Computed values

Compound	Symmetry	Method	Result	measured
monoclinic CoLiP2O7	C2, No. 5	r²SCAN+U	calculated minimum direct band gap 1.46 eV	-
alpha-calcium pentafluoroaluminate	-	r2SCAN meta-GGA	calculated minimum direct band gap 8.21 eV	-
defect chalcopyrite cadmium gallium telluride	-	r²SCANh	calculated minimum direct band gap 2.11 eV; calculated band gap including spin-orbit coupling 1.81 eV; crystal density 5.54 g/cc; energy above the lowest-energy combination of other phases -17 meV/atom	density 5.77 g/cm³ (defect chalcopyrite)
monoclinic iodine dioxide	P21/c, No. 14	HSE06 hybrid DFT	calculated minimum direct band gap 2.94 eV	-